Calculations on rhombohedral V3BiSb in R-3m with SCAN (remark: doubtful: it includes the strain energy of another functional's geometry) yield a mixing enthalpy with respect to R-3m V3Sb2 and R-3m V3Bi2 of 23.54 meV per atom.

Calculations on a substitutional germanium impurity at the silicon site in cubic Co2FeSi in Fm-3m (doped with 25% germanium) with PBEsol (remark: doubtful) yield an electronic DOS in a window of about ±0.4 eV centered on the Fermi energy of 0.804 states/eV per atom and a spin polarization around the Fermi energy of -50.79 %.

Calculations on a (100)-oriented tetragonal SnGeO4 surface in P-42_1m (film thickness 9.2 Å) with rigid-ion Morse (force field) yield a surface formation energy of 2.0 J/m².

With r2SCAN, we obtain for a substitutional fluorine impurity at the oxygen site (3-fold site) in monoclinic NaBiTi2O6 in C2/m (sublattice concentration 1/18) (remark: doubtful: it includes the strain energy of another functional's geometry) a substitution energy of 0.3 eV.